tetragonal ordered Sr0.5Ca0.5O (space group P4/mmm, tetragonal), F replacing O (next to 2 Ca and 4 Sr), substituted fraction x = 1/16 / DFT-HSE06 / calculated largest energy gap near the Fermi level 4.838 eV / calculated energy of the lowest unoccupied state relative to the highest occupied state 0.000 eV
tetragonal IrCu2Al3 (space group P4/mmm, tetragonal), neutral antisite Al on the Cu sublattice, 24-site supercell / BLYP / DOS near EF (about ±0.4 eV) 0.298 states/eV per atom
B2 NiMn (space group Pm-3m, cubic) / DFT-HSE06 / DOS near EF (about ±0.4 eV) 0.129 states/eV per atom / spin polarization near the Fermi level 90.52 % / maximum site-projected spin moment 3.990 μ_B
BaSrFe2Rh2P4 (space group C222) / DFT-PBEsol / enthalpy of formation -1.0 eV atom⁻¹
tetragonal Pd14SnSb (space group P4/mmm, tetragonal), neutral antisite Sn on the Pd sublattice (site 4 of 5), pure-element reservoirs, 32-atom supercell / DFT (LDA) (remark: doubtful: it includes the strain energy of another functional's geometry) / formation energy -2.5 eV
rhombohedral Ti3Nb3Ir2 (space group R32, rhombohedral), neutral antisite Nb on the Ir sublattice, pure-element reservoirs, 32-atom supercell / DFT-r2SCAN / formation energy 2.9 eV
cubic CsRb2CrF6 (space group Fm-3m, cubic) / r2SCAN+rVV10 / maximum site-projected spin moment 2.540 μ_B
Sr3RhN3 (space group P63/m), (0001) surface, 10.5 Å film / DFT-PBEsol / γ_surf 0.7 J/m2
tetragonal zirconium diselenide (ZrSe2) (space group P4/nmm, tetragonal), As replacing Se (8-fold site), substituted fraction x = 1/16 / DFT-r2SCAN / a 4.229 Å / unit-cell parameter c 7.213 Å / mean dopant-site bond length (CN = 8) 2.850 Å / volumetric strain based on volume per atom -1.470 %
orthorhombic Ba2GaAsP (space group Pmmn, orthorhombic), (100) face, t_film = 8.6 Å / r2SCAN+SOC / EA 2.7 eV
CuGa3P2Te2 (space group P-4m2) / DFT (LDA) / calculated band gap 0.3 eV
rhombohedral SrMgPdAg (space group R3m, rhombohedral), Cu replacing Pd, substituted fraction x = 1/8 / DFT-r2SCAN / a 4.618 Å / unit-cell parameter c 15.99 Å / mean dopant-site bond length (CN = 10) 3.013 Å / volumetric strain based on volume per atom 0.038 %